Calculated properties

loss of one Cl atom from adsorbed SiCl3CH3 to the surface, forming SiCl2CH3* and Cl*, on Si-terminated CoSi2(111) | harmonic transition-state theory on optB88-vdW//rev-vdW-DF2 (remark: the same calculation in rev-vdW-DF2 missed its lab check on barriers) | log10 of the forward rate constant in s⁻¹ (200 °C) 0.4 | log10 of the forward rate constant in s⁻¹ (300 °C) 2.5 | log10 of the forward rate constant in s⁻¹ (400 °C) 3.9 | log10 of the backward rate constant in s⁻¹ (300 °C, per site at unit coverages) -1.4 | log10 of the reaction probability per collision from the gas (300 °C) -9.4
reaction Ti(N(CH3)2)(Cp)* → Ti(Cp)* + N(CH3)2* on Si-terminated TiSi(210) (axes b < c < a) | harmonic transition-state theory on r2SCAN+rVV10//rev-vdW-DF2 (remark: the same calculation in rev-vdW-DF2 missed its lab check on barriers) | log10 of the forward rate constant in s⁻¹ (200 °C) 2.7 | log10 of the forward rate constant in s⁻¹ (300 °C) 4.7 | log10 of the forward rate constant in s⁻¹ (400 °C) 6.2 | log10 of the backward rate constant in s⁻¹ (300 °C, per site at unit coverages) 10.2
elementary step cyclo[CH(CH2CH3)CH2CH2CH2CH2]* → cyclo[C(CH2CH3)CH2CH2CH2CH2]* + H* on the Co(0001) surface | harmonic transition-state theory on optB88-vdW//rev-vdW-DF2 (remark: the same calculation in rev-vdW-DF2 missed its lab check on barriers) | log10 of the forward rate constant in s⁻¹ (200 °C) 0.6 | log10 of the forward rate constant in s⁻¹ (300 °C) 2.6 | log10 of the forward rate constant in s⁻¹ (400 °C) 4.0 | log10 of the backward rate constant in s⁻¹ (300 °C, per site at unit coverages) 8.4 | log10 of the reaction probability per collision from the gas (300 °C) -6.7
reaction Co(Me-amd)2* + H* → Co(Me-amd)* + HMe-amd* on Co/Si-terminated CoSi(100), HMe-amd: N,N'-dimethylacetamidine, Me-amd: N,N'-dimethylacetamidinate | harmonic transition-state theory on rev-vdW-DF2 (remark: this method missed its lab check on barriers; the barrier may be too low, as DFT didn't follow the whole path; the barrier may be far too high, as the path may not begin at the reactant's lowest pose) | log10 of the forward rate constant in s⁻¹ (200 °C, per site at unit coverages) -0.6 | log10 of the forward rate constant in s⁻¹ (300 °C, per site at unit coverages) 1.8 | log10 of the forward rate constant in s⁻¹ (400 °C, per site at unit coverages) 3.5 | log10 of the backward rate constant in s⁻¹ (300 °C, per site at unit coverages) 5.6
reaction Ti(CH3CH(CH3)O)4(NH)* + H* → Ti(CH3CH(CH3)O)3(NH)* + CH3CH(CH3)OH* on N/Ti-terminated TiN(100) | harmonic transition-state theory on RPBE//rev-vdW-DF2 (remark: the saddle is only one stage's, and another may be higher; DFT didn't follow the whole path) | log10 of the forward rate constant in s⁻¹ (200 °C, per site at unit coverages) 7.4 | log10 of the forward rate constant in s⁻¹ (300 °C, per site at unit coverages) 8.4 | log10 of the forward rate constant in s⁻¹ (400 °C, per site at unit coverages) 9.1 | log10 of the backward rate constant in s⁻¹ (300 °C, per site at unit coverages) 9.3
the reaction Al(MeCp)Cl* → Al(MeCp)* + Cl* on Al/Sc-terminated Al3Sc(111) | harmonic transition-state theory on r2SCAN+rVV10//rev-vdW-DF2 (remark: the same calculation in rev-vdW-DF2 missed its lab check on barriers) | log10 of the forward rate constant in s⁻¹ (200 °C) 12.1 | log10 of the forward rate constant in s⁻¹ (300 °C) 12.2 | log10 of the forward rate constant in s⁻¹ (400 °C) 12.3 | log10 of the backward rate constant in s⁻¹ (300 °C, per site at unit coverages) 9.7
reaction SiCl2I* → SiCl2* + I* on Si-terminated ZrSi2(021) (axes c < a < b) | harmonic transition-state theory on rev-vdW-DF2 (remark: this method missed its lab check on barriers) | log10 of the forward rate constant in s⁻¹ (200 °C) 12.0 | log10 of the forward rate constant in s⁻¹ (300 °C) 12.1 | log10 of the forward rate constant in s⁻¹ (400 °C) 12.2 | log10 of the backward rate constant in s⁻¹ (300 °C, per site at unit coverages) 4.1
reaction Ni(EtCp)* → Ni(cyclo[C(CHCH3)CHCHCHCH])* + H* on Ni-terminated δ-Ni2Si(100) (axes b < a < c) | harmonic transition-state theory on r2SCAN+rVV10//rev-vdW-DF2 (remark: the same calculation in rev-vdW-DF2 missed its lab check on barriers; the barrier may be too low, as DFT didn't follow the whole path) | log10 of the forward rate constant in s⁻¹ (200 °C) 10.7 | log10 of the forward rate constant in s⁻¹ (300 °C) 11.1 | log10 of the forward rate constant in s⁻¹ (400 °C) 11.4 | log10 of the backward rate constant in s⁻¹ (300 °C, per site at unit coverages) 8.7
CHCCC* fragmentation step giving CHC* + C2* on an Mo(321) slab | harmonic transition-state theory on r2SCAN+rVV10//rev-vdW-DF2 (remark: the same calculation in rev-vdW-DF2 missed its lab check on barriers) | log10 of the forward rate constant in s⁻¹ (200 °C) 9.3 | log10 of the forward rate constant in s⁻¹ (300 °C) 10.0 | log10 of the forward rate constant in s⁻¹ (400 °C) 10.5 | log10 of the backward rate constant in s⁻¹ (300 °C, per site at unit coverages) 1.3
cyclo[C(CH(CH3)2)CH2CH2CH(CH3)CHCH](ads) → cyclo[C(CH(CH3)2)CH2CH2C(CH3)CHCH](ads) + H(ads) on Ru(0001) | harmonic transition-state theory on rev-vdW-DF2 (remark: this method missed its lab check on barriers) | log10 of the forward rate constant in s⁻¹ (200 °C) 7.8 | log10 of the forward rate constant in s⁻¹ (300 °C) 8.9 | log10 of the forward rate constant in s⁻¹ (400 °C) 9.6 | log10 of the backward rate constant in s⁻¹ (300 °C, per site at unit coverages) 6.3
H-transfer step from adsorbed CHCHCHCHC to the Ni(111) surface, CHCHCHCHC* → CHCCHCHC* + H* | harmonic transition-state theory on rev-vdW-DF2 (remark: this method missed its lab check on barriers) | log10 of the forward rate constant in s⁻¹ (200 °C) 6.7 | log10 of the forward rate constant in s⁻¹ (300 °C) 7.9 | log10 of the forward rate constant in s⁻¹ (400 °C) 8.8 | log10 of the backward rate constant in s⁻¹ (300 °C, per site at unit coverages) 4.3
the reaction C2H6* → C2H5* + H* on Al-terminated Al3Ta(110) | harmonic transition-state theory on rev-vdW-DF2 (remark: this method missed its lab check on barriers) | log10 of the forward rate constant in s⁻¹ (200 °C) -4.1 | log10 of the forward rate constant in s⁻¹ (300 °C) -1.4 | log10 of the forward rate constant in s⁻¹ (400 °C) 0.5 | log10 of the backward rate constant in s⁻¹ (300 °C, per site at unit coverages) 3.8 | log10 of the reaction probability per collision from the gas (300 °C) -13.6